Simulation summary

compound; system; theory; remark; solution energy per cerium atom from fluorite CeO2, releasing monoclinic ZrO2 [eV per Ce]; change in the vacuum level difference across the slab relative to the undoped slab (surface closer to the dopants minus surface farther away) [eV]
t-ZrO2 (101) slab in vacuum (P42/nmc, 6 cation layers); indexed on a 3.6 × 3.6 × 5.2 Å cell, bare, doped with 1 Ce for Zr per 45 Å² cell, dopants in the second cation layer; LDA on r²SCAN+rVV10 geometries; not checked against measurements; 0.260; 0.00